Calculated properties

GGA-PBEsol run on (2×1)-reconstructed Si(100) surface with each dimer capped by one NH2 and one H and all NH2 on the same side of the row, band of the antisymmetric N-H stretch of NH2 bonded to Si (one mode per cell) at the reacting site after the step N-H* + SiMe3(NMe2) → N-SiMe3* + HNMe2, cell covering 1.2 square nanometres (remark: the product may have lower forms) finished: ν̃_harm = 3470 1/cm